Simulation summary

Formula & Space group & Theory & Result \\
\hline
ordered Hf$_{0.5}$Zr$_{2.5}$In$_2$ & P4/mmm & r2SCAN meta-GGA & DOS at the Fermi level (SOC included) 0.71 per eV per atom \\
Ba2Pd2Ag15 & R-3m & r2SCAN meta-GGA & 450 nm reflectance 54 %; 550 nm reflectance 64 %; 633 nm reflectance 71 %; 650 nm reflectance 72 % \\
Be & P6$_3$/mmc & r2SCAN meta-GGA & ε′(633 nm) 4.3; ε$_2$ at 633 nm 18 \\
TlY$_2$CuTe$_4$ & Cmcm & r2SCAN+rVV10 & cell volume per atom 30 Å³/atom \\